At the r2SCAN level, PON (phosphorus oxynitride) [Cc] shows an average Bader volume of P of 3.1 Å^3, an average Bader volume of O of 13.8 Å^3 and an average Bader volume of N of 16.9 Å^3.